α-cristobalite SiO2(101) with 4.9 OCH3 per nm², band of the Si-O stretch of O bonded to C and Si (mixed with the O-C stretch of CH3 bonded to O; motion of the slab's own bonds; 8 modes per cell), 1.6 nm² cell by r2SCAN+rVV10 (remark: such values missed their lab check in r2SCAN+rVV10; less sure, as it couples to atoms that were held) => harmonic wavenumber of the band's lowest mode 821 cm-1, harmonic wavenumber of the band's highest mode 850 cm-1, harmonic wavenumber (as seen by a field normal to the surface) 850 cm-1, harmonic wavenumber (as seen by a field parallel to the surface) 828 cm-1
amorphous-phase Ga2O3, O atom (neighbours Ga at 1.81 Å (which has 4 O), Ga at 1.83 Å (4 O), Ga at 1.90 Å (3 O); 3.01 Å from the defect) at an O vacancy with one H 2.6 Å away (charge -1; as H on metal; the missing O was bonded to 4 Ga; the metals nearest to the vacant site are Ga at 1.5 Å, Ga at 1.8 Å, Ga at 2.3 Å, Ga at 2.3 Å and Ga at 3.3 Å) by LAK on r2SCAN geometries (remark: such values missed their lab check; a learned potential made the glass; metals trap two of the electrons) => quadrupole coupling C_Q of ¹⁷O 5.30 MHz, field-gradient asymmetry η 0.21
wurtzite AlN [P63mc], Si on Al's site next to Y on Al's site, in its lowest form at each charge by DD-r2SCAN (remark: not checked against measurements) => transition level above valence band (+1/0) 5.77 eV, pressure coefficient of the transition level's height above the valence band (+1/0) 10 meV/GPa, pressure coefficient of the transition level's depth below the conduction band (+1/0) 34 meV/GPa
β-Si3N4, Si-site vanadium, charge -1, spin 1, about Cs symmetry, nucleus: N with 2 Si at 1.68 Å and 1 V at 1.88 Å, 1.88 Å from the atom with the most spin by HSE => principal ¹⁴N hyperfine value (smallest in size) -3.70 MHz, principal ¹⁴N hyperfine value (middle in size) -4.29 MHz, principal ¹⁴N hyperfine value (largest in size) -4.59 MHz, core-polarization part of the isotropic ¹⁴N hyperfine coupling 0.40 MHz
SiI3N(C(CH3)(NCH3))(CH3)* → Me-amd* + SiI3* on the Co/Si-terminated CoSi2(110) surface, Me-amd: N,N'-dimethylacetamidinate by harmonic transition-state theory on r2SCAN+rVV10//rev-vdW-DF2 (remark: the same calculation in rev-vdW-DF2 missed its lab check on barriers; a lower, chelated state may have been missed; the saddle is mainly another motion than the bond's breaking; further bonds break past the saddle) => log10 of the forward rate constant in s⁻¹ (200 °C) 7.2, log10 of the forward rate constant in s⁻¹ (300 °C) 8.3, log10 of the forward rate constant in s⁻¹ (400 °C) 9.0
amorphous oxide of In and Zn in the atomic ratio 1:5, O atom (bonded to 1 In and 3 Zn; 3.82 Å from the defect) at interstitial H (charge -1; as a hydroxyl; nearest metals Zn at 2.4 Å, Zn at 2.4 Å, In at 2.6 Å, Zn at 2.7 Å and In at 2.9 Å) by r²SCAN (remark: not checked against measurements; a learned potential made the glass; it may ionize in a larger cell; metals trap two of the electrons, and in HSE06 such forms are almost never as stable as charge +1; without the cell's charged background, about 0.2 eV higher per unit of positive charge; with the core hole its sign may differ) => initial-state O 1s binding-energy shift (relative to its element's mean in the defect-free film) 0.00 eV, initial-state O 1s binding-energy shift (relative to the same atom without the defect) -0.07 eV
zinc-blende GaSb [F-43m], O on Sb's site, charge +1, C3v symmetry, local vibrational mode: the 3rd highest of 3, in a phonon gap by RPBE at r2SCAN's lattice (remark: its lab check passed, but had no case like this) => harmonic wavenumber (64-site cell, one k-point) 172 cm-1
inward chlorine diffusion at WSi2(112) (tetragonal phase, Si-terminated), Cl at 1.2 atoms/nm², initial state the most stable surface site, final state the most stable site 2.15–4.3 Å beneath the surface by rev-vdW-DF2 (remark: not checked against measurements; the saddle leads to a state with a displaced host atom) => overall barrier (without zero-point energy) 9.56 eV